Computed values

Sc3Zn3N (scandium zinc nitride) (space group Fd-3m)
functional: r2SCAN meta-GGA
room-temperature resistivity: 98.0 μΩ cm

LaMg2Sb2 (lanthanum magnesium antimonide) (space group P-3m1)
functional: PBEsol+SOC
room-temperature resistivity: 48.0 μΩ cm

Y-Ir-Pt-Sn compound Y3IrPt2Sn3 (space group P-62m)
functional: PBEsol+SOC
room-temperature resistivity: 28.0 μΩ cm

Rh4AlSi3 (rhodium aluminum silicide) (space group R3)
functional: r2SCAN meta-GGA
room-temperature resistivity: 92.0 μΩ cm

Ca2Pt4P3 (calcium platinum phosphide) (space group I-4m2)
functional: PBEsol+SOC
remark: Its bands change steeply within kT of the Fermi level, as in a semimetal, so the values depend strongly on where the functional puts the bands' edges
room-temperature resistivity: 400.0 μΩ cm

DyPd2Ge2 (dysprosium palladium germanide) (space group I4/mmm)
functional: r2SCAN meta-GGA
room-temperature resistivity: 21.0 μΩ cm

Ti3Ni20B6 (titanium nickel boride) (space group Fm-3m)
functional: r2SCAN meta-GGA
room-temperature resistivity: 45.0 μΩ cm

Ti3Mn2Pt (space group P4/mmm)
functional: r2SCAN meta-GGA
room-temperature resistivity: 12.0 μΩ cm

Co3Ge7 (cobalt germanide) (space group Im-3m)
functional: r2SCAN meta-GGA
room-temperature resistivity: 50.0 μΩ cm

Hf-Ga compound Hf2Ga (space group I4/mcm)
functional: r2SCAN meta-GGA
room-temperature resistivity: 37.0 μΩ cm

Co-Ni compound Co5Ni (space group P-62m)
functional: DFT (PBEsol)
room-temperature resistivity: 2.6 μΩ cm

YNi2P2 (space group I4/mmm)
functional: r2SCAN meta-GGA
room-temperature resistivity: 18.0 μΩ cm